Calculated properties

* Zr2TcIn (Fm-3m): r2SCAN bulk modulus K 142 GPa
* Fe-Ir compound Fe5Ir (Cmmm), (100) surface: r2SCAN vacuum work function 4.9 eV